Simulation summary

Formula & System & Theory & Remark & Result \\
\hline
low-cristobalite SiO$_{2}$ (101) facet terminated by single silanols at 4.9/nm² & surface O atom (bonded to Si, and to Mo of the adsorbate; 0.2 Å below the adsorbate-free surface's top heavy atom) beside the adsorbed product of the step O-MoCl4* + H2O → O-MoCl3(OH)* + HCl (earlier: MoCl5 binds at O-H and loses Cl as HCl), at a coverage of 0.61/nm² & r²SCAN ΔSCF on r²SCAN+rVV10 geometries & its lab check passed, but had no case like this; the product may have lower forms & E$_{B}$(O 1s) (adsorbate-free surface E$_{vac}$ = 0, calibrated to one experimental line) 538.33 eV; O 1s core-level shift with respect to the substrate line 0.35 eV; initial-state O 1s chemical shift referenced to the substrate signal 1.56 eV; ΔBE_final(O 1s) vs. substrate peak -1.21 eV \\
OH-terminated amorphous InGaZnO$_{4}$ (6.9 OH nm⁻²) & O atom (bonded to H and C; donating an H bond to O) of intact adsorbed acetic acid, at a coverage of 0.86/nm² & HSE06 ΔSCF on r²SCAN+rVV10 geometries & its lab check passed, but had no case like this; one small patch, and a learned potential made the glass; the surface is metastable, as it has a lower form & E$_{B}$(O 1s) (adsorbate-free surface E$_{vac}$ = 0, calibrated to one experimental line) 538.37 eV; O 1s core-level shift with respect to the substrate line 3.83 eV \\
silicon (111) surface with one CH$_{3}$ bonded to every outermost atom & O atom (in CO2; bonded to C, and to Si of the surface) of reacted CO2 (turned into C2H3O2 (with CH3 from the slab, on Si)), at a coverage of 0.87/nm² & r²SCAN ΔSCF on r²SCAN+rVV10 geometries & other products may be lower & E$_{B}$(O 1s) (adsorbate-free surface E$_{vac}$ = 0, calibrated to one experimental line) 536.63 eV \\
O-terminated TiN(111) (1 ML of O on the sites of the next N layer, with H on one third of the O atoms) & surface O atom (bonded to 3 Ti; accepting an H bond from N; 0.1 Å below the adsorbate-free surface's top heavy atom) beside reacted BuNH2 (turned into C4H12N (with H from the slab, with no bond to the surface)), at a coverage of 1.08/nm² & PBEsol ΔSCF on r²SCAN+rVV10 geometries & its lab check passed, but had no case like this; an idealized termination; other products may be lower; the hole is probably overscreened in this small cell & O 1s BE (vs. E$_{F}$, one-point calibration to experiment) 530.48 eV \\
OH-terminated amorphous HfO$_{2}$ (6.7 OH nm⁻²) & O atom (bonded to C and Si, and to Hf of the surface) of intact adsorbed SiMe3(OMe), at a coverage of 0.84/nm² & PBEsol ΔSCF on r²SCAN+rVV10 geometries & its lab check passed, but had no case like this; one small patch, and a learned potential made the glass & E$_{B}$(O 1s) (adsorbate-free surface E$_{vac}$ = 0, calibrated to one experimental line) 537.35 eV; O 1s core-level shift with respect to the substrate line 2.83 eV \\
distorted form of the adsorbate-free c-TaN(100) surface & O atom (bonded to H and C, and to Ta of the surface; donating an H bond to O) of intact adsorbed acetylacetone (enol), at a coverage of 0.65/nm² & r²SCAN ΔSCF on r²SCAN+rVV10 geometries & its lab check passed, but had no case like this; the thin slab distorts; the surface is metastable, as it has a lower form; the slab is probably too thin, so it may be 0.4 eV off; at best metastable, as a reacted form is lower & O 1s BE (vs. E$_{F}$, one-point calibration to experiment) 533.15 eV \\
hydroxylated cubic bixbyite In$_{2}$O$_{3}$(111) (3.4 bridging OH/nm²) & surface O atom (bonded to 3 In, and to Hf of the adsorbate; 0.6 Å below the adsorbate-free surface's top heavy atom) beside the adsorbed product of the step O-H* + Hf(NEtMe)4 → O-Hf(NEtMe)3* + HNEtMe, at a coverage of 0.56/nm² & PBEsol ΔSCF on r²SCAN+rVV10 geometries & its lab check passed, but had no case like this; the product may have lower forms & E$_{B}$(O 1s) (adsorbate-free surface E$_{vac}$ = 0, calibrated to one experimental line) 534.00 eV; O 1s core-level shift with respect to the substrate line -0.06 eV \\
hydroxylated α-Al2O3(0001), with 15.3 bridging OH per nm² & surface O atom (bonded to 2 Al, and to Hf of the adsorbate; accepting an H bond from O; level with the adsorbate-free surface's top heavy atom) beside the adsorbed product of the step O-H* + HfI4 → O-HfI3* + HI, coverage 0.73 per nm² & r²SCAN ΔSCF on r²SCAN+rVV10 geometries & its lab check passed, but had no case like this; the product may have lower forms & E$_{B}$(O 1s) (adsorbate-free surface E$_{vac}$ = 0, calibrated to one experimental line) 534.13 eV; O 1s core-level shift with respect to the substrate line -0.12 eV; initial-state O 1s chemical shift referenced to the substrate signal 0.28 eV; ΔBE_final(O 1s) vs. substrate peak -0.40 eV \\